First-principles data

We ran B3LYP-D4/C-PCM on the second transition state in the aqueous cleavage of the Ga-O bond of Ga(OH)2(H2O)-OSn(OH)3 (a cluster model of an oxide of In, Ga, Zn or Sn, such as IGZO or ITO) by HF with H3O⁺ (3 further explicit waters, etchant at 1 mol/L, its parts already together, a path on which the metal first binds the new group; at this point: Ga-O breaks and H transfer) and found that its r(Ga–O_leaving) is 2.866 Å and its imaginary frequency magnitude is 84 cm⁻¹.